- AlSi3Y2 [Imm2, #44]: r²SCAN atomic volume 19.8 Å^3/atom
- Ti4MoAl3 [I4/mmm]: OFR2 ΔHf -0.37 eV per atom